Task: estimate the r2SCAN molecular dynamics result for the recoil ejection of Si(OH)2 from the surface of originally bare, Si–O–Si-bridged α-quartz SiO$_2$(0001) to which HF has been added at 4.9 per nm² (COM kick to Si(OH)$_2$ along the outward normal, E$_{recoil}$ = 19.47 eV, 2 Si-O bonds to slab, group's Si at depth 1.32 Å from topmost atom, A$_{cell}$ = 1.44 nm², T = 0 K, one run).
Answer: change in potential energy ΔU at t = 110.17 fs 12.46 eV, change in potential energy ΔU at t = 140.72 fs 12.13 eV and change in potential energy ΔU at t = 176.39 fs 13.42 eV

Task: estimate the HSE06 result for Mg on Hf's site next to Ta on Hf's site in monoclinic HfO2 (space group P21/c) (charge 0, spin 1/2, about C1 symmetry, nucleus: Ta with 7 O at 1.88 to 2.27 Å, part of the defect, 3.72 Å from the atom with the most spin) (remark: transition-metal guests' couplings missed their lab check; this charge is never the stable one; the isotropic part lacks core polarization; in a test radical the isotropic part was over 25% off the all-electron value).
Answer: ¹⁸¹Ta anisotropic hyperfine parameter b (A∥ = a + 2b) -0.10 MHz